According to r2SCAN+rVV10, an inhibitor layer of benzoic acid (bound by PhCOOH → C7H5O2* + ½ H2) on bare W(110) (1.48 nm² cell) (remark: this method missed its lab check on layers' densities and losses) has a reaction energy per additional molecule on increasing the coverage from 0 to 0.7 nm⁻² of -4.40 eV, a reaction energy per additional molecule on increasing the coverage from 0.7 to 1.3 nm⁻² of -4.75 eV, a reaction energy per additional molecule on increasing the coverage from 1.3 to 2 nm⁻² of -4.76 eV and a reaction energy per additional molecule on increasing the coverage from 2 to 2.7 nm⁻² of -1.25 eV.

At the optB88-vdW on rev-vdW-DF2 geometries level, an ordered monolayer of the phosphonic acid C8H19O3P (R-PO(OH)2 → RPO3H* + H*, R = octyl, H* on a surface anion) on bare anatase TiO₂(101) slab (remark: not checked against measurements; a small difference, which magnifies errors; at one density or more, protons moved, so the layer isn't quite the equation's product) shows a grafting energy per additional molecule between grafting densities of 3.45 and 5.17 nm⁻² (negative = favourable) of -2.4 eV.

According to rev-vdW-DF2, an ordered monolayer of the alcohol C8H18O (R-OH → RO* + H*, R = octyl, H* on a surface anion) on uncoated Cu₂O(111) substrate (remark: not checked against measurements; a non-stoichiometric surface may be more stable; a small difference, which magnifies errors; at one density or more, not every molecule is bonded to the surface; at one density or more, protons moved, so the layer isn't quite the equation's product; at one density or more, includes a rearrangement of the surface) has a grafting energy per additional molecule between grafting densities of 3.23 and 4.84 nm⁻² (negative = favourable) of -1.4 eV.

At the optB88-vdW on rev-vdW-DF2 geometries level, an ordered monolayer of the phosphonic acid C8H19O3P (R-PO(OH)2 → RPO3H* + ½ H2, R = octyl) on (111) face of bare copper (remark: not checked against measurements; a small difference, which magnifies errors) shows a grafting energy per additional molecule between grafting densities of 3.64 and 4.55 nm⁻² (negative = favourable) of -2.5 eV and a grafting energy per additional molecule between grafting densities of 4.55 and 5.21 nm⁻² (negative = favourable) of -2.0 eV.

According to BEEF-vdW on rev-vdW-DF2 geometries, an ordered monolayer of the carboxylic acid C19H38O2 (R-COOH → RCOO* + H*, R = octadecyl, H* on a surface anion) on Al₂O₃(0001) (α phase, clean surface) (remark: not checked against measurements; a small difference, which magnifies errors; at one density or more, a surface atom has sunk, which raises the work function, and another form may be as low) has a grafting energy per additional molecule between grafting densities of 2.56 and 3.41 nm⁻² (negative = favourable) of -4.2 eV.

At the BEEF-vdW on rev-vdW-DF2 geometries level, an ordered monolayer of the carboxylic acid C19H38O2 (R-COOH → RCOO* + ½ H2, R = octadecyl) on (111) face of bare gold (remark: not checked against measurements; without the herringbone reconstruction; a small difference, which magnifies errors) shows a grafting energy per additional molecule between grafting densities of 3.92 and 4.58 nm⁻² (negative = favourable) of -2.5 eV and a grafting energy per additional molecule between grafting densities of 4.58 and 5.49 nm⁻² (negative = favourable) of 1.8 eV.

According to rev-vdW-DF2, an ordered monolayer of the sulfonic acid C12H26O3S (R-SO3H → RSO3* + H*, R = dodecyl, H* on a surface anion) on bare (001) surface of the monoclinic polymorph of HfO₂ (remark: not checked against measurements; a small difference, which magnifies errors; at one density or more, includes a rearrangement of the surface) has a grafting energy per additional molecule between grafting densities of 2.53 and 3.79 nm⁻² (negative = favourable) of -3.7 eV.

At the r2SCAN+rVV10 level, an inhibitor layer of benzotriazole (bound by benzotriazole → C6H4N3* + ½ H2) on clean (100) surface of TiN (1.78 nm² surface unit cell) (remark: this method missed its lab check on layers' densities and losses; its electronic state is in doubt) shows a reaction energy per additional molecule on increasing the coverage from 0 to 0.6 nm⁻² of -2.14 eV, a reaction energy per additional molecule on increasing the coverage from 0.6 to 1.1 nm⁻² of -2.24 eV, a reaction energy per additional molecule on increasing the coverage from 1.1 to 1.7 nm⁻² of -2.19 eV, a reaction energy per additional molecule on increasing the coverage from 1.7 to 2.2 nm⁻² of -2.21 eV, a reaction energy per additional molecule on increasing the coverage from 2.2 to 2.8 nm⁻² of -2.31 eV and a reaction energy per additional molecule on increasing the coverage from 2.8 to 3.4 nm⁻² of -2.12 eV.

At the r2SCAN+rVV10 on rev-vdW-DF2 geometries level, an ordered monolayer of the carboxylic acid C9H18O2 (R-COOH → RCOO* + ½ H2, R = octyl) on (0001) face of bare ruthenium (remark: not checked against measurements; a small difference, which magnifies errors) shows a grafting energy per additional molecule between grafting densities of 3.97 and 4.54 nm⁻² (negative = favourable) of -2.8 eV and a grafting energy per additional molecule between grafting densities of 4.54 and 5.29 nm⁻² (negative = favourable) of -1.2 eV.

According to r2SCAN+rVV10 on rev-vdW-DF2 geometries, an ordered monolayer of the phosphonic acid C12H11O3P (R-PO(OH)2 → RPO3H* + ½ H2, R = biphenyl-4-yl) on bare Mo(110) (remark: not checked against measurements; a small difference, which magnifies errors) has a grafting energy per additional molecule between grafting densities of 3.58 and 4.09 nm⁻² (negative = favourable) of -3.9 eV and a grafting energy per additional molecule between grafting densities of 4.09 and 4.77 nm⁻² (negative = favourable) of -5.4 eV.

At the rev-vdW-DF2 level, an ordered monolayer of the silanetriol C6H7F9O3Si (O-H* + R-Si(OH)3 → O-Si(OH)2R* + H2O, R = 1H,1H,2H,2H-perfluorohexyl) on α-quartz SiO2(0001) with 9.7 geminal silanols per nm² (remark: not checked against measurements; the silanes aren't cross-linked; a small difference, which magnifies errors) shows a grafting energy per additional molecule between grafting densities of 2.44 and 3.25 nm⁻² (negative = favourable) of -0.4 eV.

According to optB88-vdW//r2SCAN+rVV10, an inhibitor layer of 3-hexyne (bound by hexyne + H* → C6H11*) on amorphous MoO₃ with 4.1 OH/nm² (model of the native oxide on Mo) (1.46 nm² surface unit cell) (remark: r2SCAN+rVV10 missed its lab check on layers' densities and losses; one patch of a glass that a learned potential made) has a reaction energy per additional molecule on increasing the coverage from 0 to 0.7 nm⁻² of -2.07 eV, a reaction energy per additional molecule on increasing the coverage from 0.7 to 1.4 nm⁻² of -1.76 eV, a reaction energy per additional molecule on increasing the coverage from 1.4 to 2 nm⁻² of -1.83 eV, a reaction energy per additional molecule on increasing the coverage from 2 to 2.7 nm⁻² of -1.76 eV and a reaction energy per additional molecule on increasing the coverage from 2.7 to 3.4 nm⁻² of -0.98 eV.

At the optB88-vdW on rev-vdW-DF2 geometries level, an ordered monolayer of the phosphonic acid C10H6F17O3P (R-PO(OH)2 → RPO3H* + H*, R = 1H,1H,2H,2H-perfluorodecyl, H* on a surface anion) on bare (-111) surface of the monoclinic polymorph of ZrO₂ (remark: not checked against measurements; a small difference, which magnifies errors; at one density or more, protons moved, so the layer isn't quite the equation's product) shows a grafting energy per additional molecule between grafting densities of 2.25 and 3.38 nm⁻² (negative = favourable) of -3.3 eV.